{"compound": "Co7Mn", "space_group": "P4/mmm", "method": "DFT (r2SCAN)", "DOS within ~0.2 eV of E_F [states/eV per atom]": 0.668, "spin polarization P close to the Fermi level [%]": -56.51, "largest single-site spin moment (m_max) [Bohr magnetons]": 3.204}
{"compound": "Ni2CeSiGe", "space_group": "I4mm", "system": "+3.38% shear strain between [001] and [110]", "method": "TPSS", "DOS within ~0.2 eV of E_F [states/eV per atom]": 1.247}
{"compound": "HgBaAs", "space_group": "P6_3/mmc", "method": "DFT (PBE)", "DOS within ~0.2 eV of E_F [states/eV per atom]": 0.543}
{"compound": "ZrSiSe4", "space_group": "P-4m2", "system": "at 4 GPa", "method": "rSCAN", "DOS within ~0.2 eV of E_F [states/eV per atom]": 0.161}